First-principles data

quartz (silicon dioxide) (#154), C_Si-N_O complex, charge 0, spin 1/2, about C1 symmetry, nucleus: Si with 3 O at 1.61 to 1.62 Å and 1 N at 1.74 Å, 1.74 Å from the atom with the most spin / HSE / spin density integrated over the atom's Voronoi cell: 0.010 electrons / s-projected spin magnetization within the atom's PAW sphere: -0.005 electrons / atomic p spin population ρp (PAW sphere): -0.006 electrons / d-orbital spin population in the atom's PAW sphere: 0.007 electrons
4H-silicon carbide (#186), Cl_C-V_C complex, 4H polytype, charge +2, spin 1/2, on the quasi-cubic site of C and the quasi-cubic site of C, about C1 symmetry, nucleus: C with 4 Si at 1.87 to 2.04 Å, 3.41 Å from the atom with the most spin / r²SCAN on HSE06 geometries / spin density integrated over the atom's Voronoi cell: 0.048 electrons
β-silicon nitride (#176), B_Si-P_Si complex, charge -1, spin 1/2, about C1 symmetry, nucleus: Si with 4 N at 1.73 to 1.74 Å, 4.89 Å from the atom with the most spin / PBEsol on HSE06 geometries (remark: this charge is never the stable one) / spin density integrated over the atom's Voronoi cell: 0.011 electrons
Si2N2O (Cmc21), Zn on Si's site, charge +1, spin 3/2, about C1 symmetry, nucleus: Si with 1 O at 1.61 Å and 3 N at 1.70 to 1.74 Å, 1.74 Å from the atom with the most spin, mean of 3 alike / r²SCAN on HSE06 geometries (remark: not fully relaxed) / spin density integrated over the atom's Voronoi cell: -0.005 electrons
silicon-I, Au_Si-N_Si complex, charge -1, spin 1/2, about Cs symmetry, nucleus: Si with 4 Si at 2.31 to 2.36 Å, 3.83 Å from the atom with the most spin, mean of 2 alike / r²SCAN on HSE06 geometries / spin density integrated over the atom's Voronoi cell: 0.020 electrons
m-zirconium dioxide, F_O center, charge 0, spin 1/2, on the O site with 3 Zr at a mean 2.09 Å, about C1 symmetry, nucleus: Zr with 7 O at 2.07 to 2.29 Å, 3.32 Å from the atom with the most spin / r²SCAN on HSE06 geometries / spin density integrated over the atom's Voronoi cell: 0.067 electrons
monoclinic HfO2 (P21/c), Mg on Hf's site next to a vacancy of O, charge -1, spin 1/2, on the O site with 3 Hf at a mean 2.08 Å, about C1 symmetry, nucleus: Hf with 6 O at 2.04 to 2.23 Å, 3.39 Å from the atom with the most spin / DD-PBE0 on HSE06 geometries / spin density integrated over the atom's Voronoi cell: 0.243 electrons
zinc-blende SiGe (F-43m), B on Ge's site next to a vacancy of Si, an ordered alloy, charge -1, spin 1, about C3v symmetry, nucleus: Si with 4 Ge at 2.40 to 2.41 Å, 6.2 Å from the atom with the most spin, mean of 6 alike / DD-PBE0 on HSE06 geometries (remark: the ground state is unsure) / spin density integrated over the atom's Voronoi cell: 0.019 electrons
diamond (carbon), F_C center, charge -1, spin 1, about C3v symmetry, nucleus: C with 4 C at 1.52 to 1.55 Å, 2.33 Å from the atom with the most spin, mean of 3 alike / r²SCAN on HSE06 geometries / spin density integrated over the atom's Voronoi cell: 0.033 electrons
cubic indium(III) phosphide (#216), V_In center, charge -1, spin 1, about C2v symmetry, nucleus: P with 3 In at 2.56 Å, with the most spin, mean of 2 alike / r²SCAN on HSE06 geometries (remark: a lower, rearranged state exists; the ground state is unsure) / spin density integrated over the atom's Voronoi cell: 0.699 electrons
w-aluminum nitride, C_Al center, charge -2, spin 1/2, about Cs symmetry, nucleus: C with 2 N at 1.53 Å and 2 Al at 2.13 Å, part of the defect and with the most spin / r²SCAN on HSE06 geometries (remark: this charge is never the stable one) / spin density integrated over the atom's Voronoi cell: 0.695 electrons
IGZO (#10), Re_Ga center, Ga and Zn ordered in rows, charge +3, spin 1/2, about Cs symmetry, nucleus: In with 6 O at 2.11 to 2.36 Å, 3.72 Å from the atom with the most spin, mean of 2 alike / DD-PBE0 on HSE06 geometries / spin density integrated over the atom's Voronoi cell: 0.001 electrons
HZO (#7), V_O-V_O complex, polar orthorhombic phase, Hf and Zr in alternate (001) planes, charge -1, spin 1/2, on the O site with 2 Hf and 2 Zr at a mean 2.19 Å and the O site with 2 Hf and 2 Zr at a mean 2.19 Å, about C1 symmetry, nucleus: Zr with 6 O at 2.07 to 2.24 Å, 3.4 Å from the atom with the most spin / r²SCAN on HSE06 geometries (remark: this charge is never the stable one) / spin density integrated over the atom's Voronoi cell: 0.065 electrons
hafnium orthosilicate (#141), V_Hf-H_i complex, charge 0, spin 1/2, about C1 symmetry, nucleus: Hf with 8 O at 2.11 to 2.26 Å, 4.59 Å from the atom with the most spin / PBEsol on HSE06 geometries (remark: this charge is never the stable one) / spin density integrated over the atom's Voronoi cell: -0.001 electrons